According to r²SCAN + spin-orbit coupling, electrons in orthorhombic Bi2Se3 [Pnma] (remark: The undoped crystal's own electrons and holes change the coefficient by 10 μV/K or more up to 10¹⁹ per cm³ at 900 K, and the second set's often at heavier doping and lower temperature too. Those values hang on the gap, and on giving electrons and holes the same relaxation time. r2SCAN usually makes a gap too narrow. HSE06 gives these bands a gap of 0.99 eV) has a Seebeck coefficient S at T = 900 K and doping concentration 1e+18 cm⁻³ of -272 μV/K, a Seebeck coefficient S at T = 900 K and doping concentration 1e+19 cm⁻³ of -404 μV/K, a Seebeck coefficient S at T = 900 K and doping concentration 1e+20 cm⁻³ of -237 μV/K and a Seebeck coefficient S at T = 900 K and doping concentration 1e+21 cm⁻³ of -84 μV/K.
According to r2SCAN, AgScHfS4 [Imma] has a vibrational Helmholtz energy A$_{vib}$ at 50 K of 37 meV atom⁻¹, a vibrational Helmholtz energy A$_{vib}$ at 100 K of 33 meV atom⁻¹, a vibrational Helmholtz energy A$_{vib}$ at 200 K of 15 meV atom⁻¹, a vibrational Helmholtz energy A$_{vib}$ at 298 K of -12 meV atom⁻¹, a vibrational Helmholtz energy A$_{vib}$ at 600 K of -139 meV atom⁻¹ and a vibrational Helmholtz energy A$_{vib}$ at 1000 K of -365 meV atom⁻¹.
At the r²SCAN + spin-orbit coupling level, AgCa$_{2}$O$_{6}$Ta [P2$_{1}$/m, #11] (remark: The undoped crystal's own electrons and holes change the coefficient by 10 μV/K or more up to 10¹⁸ per cm³ at 600 K and up to 10¹⁹ at 900 K, and the second set's often at heavier doping and lower temperature too. Those values, of which some even have their sign reversed, hang on the gap, and on giving electrons and holes the same relaxation time. r2SCAN usually makes a gap too narrow. HSE06 gives these bands a gap of 1.67 eV) shows a S$_{undoped}$(600 K) with DOS scattering of -501 μV/K and a S$_{undoped}$(900 K) with DOS scattering of -395 μV/K.
According to r²SCAN+U, Ca$_{3}$MgMnO$_{6}$ [R$\bar{3}$c, #167] (at 600 K) has a κ$_{L}$ along a of 3.2 W m⁻¹ K⁻¹, a lattice thermal conductivity along [010] of 3.2 W m⁻¹ K⁻¹ and a lattice thermal conductivity κ$_{l}$ in the c direction of 5.1 W m⁻¹ K⁻¹.
According to r²SCAN+rVV10, BiF$_{8}$Sb [P2$_{1}$/m, #11] has a formation energy from the elements of -2.56 eV per atom.
According to r²SCAN and HSE06, BaGd$_{2}$O$_{5}$Zn [Pnma, #62] has a maximum polar LO phonon wavenumber of 593 cm⁻¹.
At the r2SCAN level, GdO$_{8}$RbW$_{2}$ [C2/c, #15] (remark: without LO-TO splitting) shows a maximum zone-center phonon frequency (no LO-TO splitting) of 939 cm⁻¹.
According to r2SCAN, AlIn$_{2}$O$_{6}$Sc [R3, #146] (at 300 K) has a cubic force at classical thermal amplitudes (% of harmonic) of 14, a Γ$_{4ph}$ as a percentage of Γ$_{total}$ for heat-carrying phonons of 3 and a percentage of κ$_{lat}$ carried by phonon coherences of 3.